Simulation summary

zinc-blende BP (space group F-43m), uniaxially strained by -1% along [110] by r2SCAN → energy difference ΔE with respect to the unstrained lattice 1.556 meV per atom, uniaxial stress σ (positive in tension) -4.148 GPa
AgCuGa2O4 (space group P-6m2), -3.6% biaxial strain in the (0001) plane by PET-OMat-S (machine-learned potential) → energy difference ΔE with respect to the unstrained lattice 27.99 meV per atom, mean in-plane stress (negative in compression) -11.23 GPa